Computed values

- La₂BiO₂ (101)/hexagonal MoTe₂ (0001) interface: r2SCAN+rVV10 shortest distance across 3.21 Å, interface dipole -2.42 eV
- Mo₂B (001)/K₂Te (110) interface: r2SCAN+rVV10 shortest distance across 2.85 Å, interface dipole 3.04 eV
- Pd (100)/AlInN₂ (010) [wurtzite (10-10)] interface: r2SCAN+rVV10 shortest distance across 2.06 Å, interface dipole 0.479 eV
- R3m NiS(02-21) on I-42d AgAlTe2(101): r2SCAN+rVV10 shortest distance across 2.29 Å, interface dipole 0.297 eV
- Si₃Ge (110) [diamond structure (100)]/SiO₂ (001) (P4₃2₁2) interface: r2SCAN+rVV10 shortest distance across 1.66 Å
- Al (111)/ThSiO₄ (100) interface: r2SCAN+rVV10 shortest distance across 1.87 Å, interface dipole 0.676 eV
- Sr (0001)/SrCuAs (112̄0) interface: r2SCAN+rVV10 shortest distance across 3.16 Å, interface dipole -0.493 eV
- SmRh (110)/Te₂O₅ (101̄) interface, fit 3: r2SCAN+rVV10 shortest distance across 2.10 Å, interface dipole -1.95 eV
- WTe₂ (001)/rhombohedral InSe (0001) interface: r2SCAN+rVV10 shortest distance across 3.79 Å, interface dipole -0.107 eV
- Ag (100)/KO (010) interface: r2SCAN+rVV10 shortest distance across 2.65 Å, interface dipole 2.08 eV
- P4/mmm Sr2Nb5O9(001) on R-3m AgInO2(01-12): r2SCAN+rVV10 shortest distance across 2.37 Å, interface dipole -2.53 eV
- Al (111)/Mg₂GeO₄ (111) interface, fit 2: r2SCAN+rVV10 shortest distance across 1.76 Å, interface dipole -2.60 eV
- RbLuS₂ (101̄4)/trigonal SiO₂ (101̄0) interface: r2SCAN+rVV10 shortest distance across 2.01 Å, interface dipole -1.75 eV
- Ca (111)/SrCaSn (101) interface: r2SCAN+rVV10 shortest distance across 3.16 Å, interface dipole 0.604 eV
- Fm-3m Al(111) on Fm-3m Na2S(111): r2SCAN+rVV10 shortest distance across 2.46 Å, interface dipole 2.23 eV
- Cu (100)/ferroelectric orthorhombic ZrO₂ (110) interface, fit 3: r2SCAN+rVV10 shortest distance across 1.96 Å, interface dipole 1.27 eV
- Pnnm CuSe2(010) on Fm-3m ZrO2(110): r2SCAN+rVV10 shortest distance across 2.96 Å, interface dipole -0.241 eV
- Pm-3m ZrIr3(110) on F-43m BP(110): r2SCAN+rVV10 shortest distance across 2.08 Å, interface dipole -0.711 eV
- Fm-3m Al(110) on Pnma PrScO3(100): r2SCAN+rVV10 shortest distance across 1.78 Å, interface dipole 1.09 eV
- Pt (111)/ZrSe₂ (0001) interface: r2SCAN+rVV10 shortest distance across 2.43 Å, interface dipole 0.552 eV
- In (101)/ZnAl₂O₄ (111) interface: r2SCAN+rVV10 shortest distance across 2.24 Å
- perovskite CaSnO₃ (010)/Cu₃TaS₄ (100) interface, fit 2: r2SCAN+rVV10 shortest distance across 1.83 Å
- Pm-3m Ni3Si(100) on Fm-3m SnTe(100): r2SCAN+rVV10 shortest distance across 2.48 Å, interface dipole 0.815 eV
- YB₁₂ (110)/rhombohedral Al₂O₃ (011̄2) interface, fit 4: r2SCAN+rVV10 shortest distance across 1.47 Å, interface dipole 2.50 eV